r²SCAN molecular dynamics gives the recoil ejection of Zn from the surface of non-crystalline InGaZnO<sub>4</sub> with OH, rearranged, then with 3.4 bromine per nm² replacing OH (surface-normal outward recoil, E<sub>r</sub> = 13.34 eV, Zn with 3 Zn-O / 1 Zn-Br bonds to the surface, 1.80 Å below the topmost atom, lateral cell 1.16 nm², 0 K, one trajectory) (remark: a learned potential made the glass) a restoring force on Zn at 8.54 fs of 2.88 eV/Å, a restoring force on Zn at 17.52 fs of 4.12 eV/Å, a restoring force on Zn at 26.52 fs of 2.64 eV/Å, a restoring force on Zn at 37.02 fs of 2.23 eV/Å, a restoring force on Zn at 47.52 fs of 2.69 eV/Å and a restoring force on Zn at 59.52 fs of 3.29 eV/Å.